Compound	Space group	System	Functional	Remark	Result
zinc-blende SnC	F-43m	neutral C vacancy, 32-atom cell	PW91	doubtful: the moment doesn't fit the electron count, so bands are partly filled on this k-mesh	net spin magnetic moment per cell 0.634 μ_B; maximum spin magnetic moment on a single atom 0.033 μ_B
WSTe	-	Sb(Te) in a sheet, 8.33% Sb substitution	r2SCAN meta-GGA	doubtful	net spin magnetic moment per cell 0.000 μ_B; maximum spin magnetic moment on a single atom 0.000 μ_B
Ga3YN4	P-43m	Cd(Y), 1 out of 4	TASK	-	net spin magnetic moment per cell 1 μ_B; maximum spin magnetic moment on a single atom 0.082 μ_B
ordered Hf0.75Zr0.25S2	C2/m	Br(S) (site 1 of 4), 12.5% Br substitution	HSE06 hybrid DFT	doubtful	net spin magnetic moment per cell 0.250 μ_B; maximum spin magnetic moment on a single atom 0.085 μ_B
ordered Mg0.25Zn0.75S	Pm	As(S) (site 1 of 4), 1 out of 16	DFT (PBEsol)	-	net spin magnetic moment per cell 0.999 μ_B; maximum spin magnetic moment on a single atom 0.278 μ_B
β-RuP4	-	V(P)[0] (site 2 of 6), 30-atom host supercell	PBE+rVV10L	doubtful: the moment doesn't fit the electron count, so bands are partly filled on this k-mesh	net spin magnetic moment per cell 0.692 μ_B; maximum spin magnetic moment on a single atom 0.097 μ_B
AuAlV2O7	C2	Mo(V), 1 out of 6	revPBE	-	net spin magnetic moment per cell 1 μ_B; maximum spin magnetic moment on a single atom 0.259 μ_B
Li4PbSe2I2	P4/mmm	Sb substituting for Se, 25% Sb	DFT (PBEsol)	-	net spin magnetic moment per cell 1 μ_B; maximum spin magnetic moment on a single atom 0.204 μ_B
InAlO3	R3c	Zn(Al), 1 out of 8	DFT (PBEsol)	doubtful	net spin magnetic moment per cell 1 μ_B
Sr2HfSnO6	I4/m	Sb substituting for Sn, 1 in 4	DFT (PBEsol)	doubtful	net spin magnetic moment per cell 0.109 μ_B; maximum spin magnetic moment on a single atom 0.059 μ_B
Ba2YInTe5	P21	Sb(Te) (next to 2 Y), 1 out of 20	r²SCAN+D3(BJ)	-	net spin magnetic moment per cell 1 μ_B; maximum spin magnetic moment on a single atom 0.355 μ_B
alpha-quartz BeF2	P3121	O substituting for F, 16.7% O	TPSS	-	net spin magnetic moment per cell 1 μ_B; maximum spin magnetic moment on a single atom 0.666 μ_B
Ba3TiFe2O9	P-3m1	neutral Fe vacancy (site 3 of 3), 30-atom cell	LAK	-	net spin magnetic moment per cell 8.06 μ_B; maximum spin magnetic moment on a single atom 2.724 μ_B
GaSc3O6	R-3	Pb(Sc) (site 1 of 2), 1 out of 12	r2SCAN meta-GGA	-	net spin magnetic moment per cell 1 μ_B; maximum spin magnetic moment on a single atom 0.170 μ_B
InSbSe2Te	-	Sn(Sb) in a sheet, 25% Sn substitution	PBE+D3	doubtful: the moment doesn't fit the electron count, so bands are partly filled on this k-mesh	net spin magnetic moment per cell 0.541 μ_B; maximum spin magnetic moment on a single atom 0.043 μ_B
ordered PbHf0.5Ti0.5O3	Pmm2	Ti(Pb)[0], 30-atom host supercell	DFT (PBE)	-	net spin magnetic moment per cell 2 μ_B; maximum spin magnetic moment on a single atom 1.328 μ_B
SnGeSi	P3m1	Al substituting for Ge (next to 3 Ge and 1 Si), 1 in 12	B3LYP	doubtful	net spin magnetic moment per cell 0.000 μ_B; maximum spin magnetic moment on a single atom 0.000 μ_B
ordered Mg0.375Zn0.625S	Pm	V(Zn)[0] (site 5 of 5), 32-atom host supercell	DFT (PBEsol)	doubtful: the moment doesn't fit the electron count, so bands are partly filled on this k-mesh	net spin magnetic moment per cell 1.559 μ_B; maximum spin magnetic moment on a single atom 0.215 μ_B
Cd3SeTe2	P3m1	Bi substituting for Te (site 3 of 4), 1 in 12	DFT (PBEsol)	doubtful: the moment doesn't fit the electron count, so bands are partly filled on this k-mesh	net spin magnetic moment per cell 0.556 μ_B; maximum spin magnetic moment on a single atom 0.126 μ_B
ordered InP0.5Sb0.5	P3m1	V(In)[0] (next to 3 P and 1 Sb), 36-atom host supercell	PBE0	-	net spin magnetic moment per cell 1 μ_B; maximum spin magnetic moment on a single atom 0.062 μ_B
In3P2As	P3m1	Ge(P) (site 1 of 2), 25% Ge substitution	DFT (PBEsol)	doubtful	net spin magnetic moment per cell 0.127 μ_B; maximum spin magnetic moment on a single atom 0.039 μ_B
NiAlF5	C2/m	Ge substituting for Al, 1 in 4	LDA+U	-	net spin magnetic moment per cell 1 μ_B; maximum spin magnetic moment on a single atom 1.867 μ_B
ScBi2AlO6	R-3	Sn(Bi), 1 out of 8	DFT (PBEsol)	-	net spin magnetic moment per cell 0.997 μ_B; maximum spin magnetic moment on a single atom 0.315 μ_B
ordered InP0.5As0.25Sb0.25	R3m	Mg(In) (next to 3 P and 1 Sb), 1 out of 16	r²SCAN+D3(BJ)	doubtful: the moment doesn't fit the electron count, so bands are partly filled on this k-mesh	net spin magnetic moment per cell 0.556 μ_B; maximum spin magnetic moment on a single atom 0.059 μ_B